First-principles data

We ran PW91 on cubic Ta7W (space group No. 229) and found that its calculated band-gap energy is 0.0 eV.

We ran DFT (PBEsol) on monoclinic ordered Ge0.25Si0.75 (space group No. 10) (uniaxial [100] strain of +1%) and found that its calculated band-gap energy is 0.2 eV.